HSE06 hybrid DFT run on near-interface arsenic vacancy in the HfO2/In-terminated InAs(001) stack, interface 1, upper (001) surface of InAs, cation-terminated, adjoining HfO2: site 5.0 Å within InAs, bonded to 4 In (remark: one site in one model; one charge is only metastable; this method missed its lab check; includes rebonding) finished: vertical level above valence band of InAs (charge 0 to -1) = 1.11 eV, relaxation energy after the vertical transition (charge 0 to -1) = 0.60 eV, vertical level above valence band of InAs (charge -1 to 0) = 0.02 eV, relaxation energy after the vertical transition (charge -1 to 0) = 0.50 eV, mass-weighted displacement ΔQ between the charge states (0/-1) = 14.0 amu^½ Å